Within r²SCAN, magnesium cadmium zinc oxide (Mg$_{3}$CdZn$_{2}$O$_{6}$) (space group P3m1, trigonal) is found to have a lattice parameter along the a axis of 3.299 Å and a c-axis lattice parameter of 15.95 Å.
Within GGA-PBEsol, Hf$_{3}$C$_{2}$N (space group Immm, orthorhombic) is found to have a lattice parameter along the a axis of 3.238 Å, a lattice constant b of 4.567 Å, a c-axis lattice parameter of 9.711 Å, a D$_{calc}$ of 13.27 g/cm³, an average distance from each atom to its closest neighbor of 2.281 Å and a smallest interatomic separation of 2.279 Å.
tungsten molybdenum oxide (W$_{3}$MoO$_{12}$) (space group P4, tetragonal) was studied in GGA-PBE, where its lattice parameter along the a axis equals 5.291 Å and its c-axis lattice parameter equals 8.122 Å.
As$_\text{S}$ in titanium disulfide (space group P$\bar{3}$m1, trigonal) (1-in-18 replacement) was studied in PBE+D3(BJ), where its lattice parameter along the a axis equals 3.357 Å, its c-axis lattice parameter equals 5.470 Å, its mean dopant-site bond length (CN = 3) equals 2.573 Å and its volume change per atom equals -0.874 %.
Within r²SCAN, C substituting for B in LiRhB2 (space group P-6m2) (1 in 12) is found to have a lattice parameter along the a axis of 3.748 Å, a c-axis lattice parameter of 3.179 Å, a mean dopant-site bond length (CN = 2) of 1.487 Å and a volume change per atom of -0.275 %.
Within GGA-PBEsol, L12 FeNi3 (space group Pm-3m) is found to have a lattice parameter along the a axis of 3.487 Å, a D$_{calc}$ of 9.084 g/cm³, an average distance from each atom to its closest neighbor of 2.466 Å and an average distance from Ni to its 12 nearest neighbors of 2.466 Å. As measured, it has a = 3.552 Å (ordered Cu3Au type).
Se substituting for As (next to 1 Ga and 3 In) in InGa2PAs2 (space group P3m1) (12.5% Se) was studied in GGA-PBEsol, where its lattice parameter along the a axis equals 4.058 Å, its c-axis lattice parameter equals 10.02 Å, its mean dopant-site bond length (CN = 4) equals 2.643 Å and its volume change per atom equals 1.069 %.
Within GGA-PBEsol, Ge3Sn2SiN8 (space group Pm) is found to have a lattice parameter along the a axis of 8.171 Å, a lattice constant b of 3.154 Å and a c-axis lattice parameter of 8.252 Å.
Within GGA-PBEsol, P substituting for S in a sheet of TaS2 (1 in 24) is found to have a lattice parameter along the a axis of 3.333 Å, a separation of the outermost nuclei along the surface normal of 3.148 Å, a mean dopant-site bond length (CN = 3) of 2.458 Å and an areal strain based on area per atom of 0.246 %.
Within GGA-PBEsol, Ta$_\text{Lu}$ in intermetallic LuFe$_{2}$ (space group Fd$\bar{3}$m, cubic) (25% Ta doping) is found to have a lattice parameter along the a axis of 6.944 Å, a mean dopant-site bond length (CN = 16) of 2.886 Å and a volume change per atom of -2.753 %.
As$_\text{Si}$ in Ge$_{3}$Si (space group P$\bar{4}$m2, tetragonal) (1-in-8 replacement) was studied in GGA-PBEsol, where its lattice parameter along the a axis equals 3.991 Å, its c-axis lattice parameter equals 5.634 Å, its mean dopant-site bond length (CN = 4) equals 2.510 Å and its volume change per atom equals 1.218 %.
cadmium mercury selenide (CdHgSe$_{2}$) (space group P3m1, trigonal) was studied in GGA-PBE, where its lattice parameter along the a axis equals 4.412 Å and its c-axis lattice parameter equals 7.208 Å.